We ran PBEsol on MnCoZn2 (I4/mmm) (at 3 GPa) and found that its net magnetic moment μ is 1.08 μB per atom. When TaAs (I41md) (+1.8% shear strain between [110] and [001]) is calculated with PBEsol, the strain-induced change in total energy is 1.490 meV/atom and the τ_shear is 1.541 GPa.